Computed values

DFT-PBEsol run on Zr3SeS5, sheet (remark: doubtful: the cell and its end members may not have kept one structure) finished: alloy formation energy referenced to the corresponding ZrSe2 and ZrS2 sheets = -0.350 meV per atom
DFT-PBEsol run on S4Se2Zr3, 2D sheet (remark: doubtful: the cell and its end members may not have kept one structure) finished: alloy formation energy referenced to the corresponding ZrSe2 and ZrS2 sheets = -0.178 meV per atom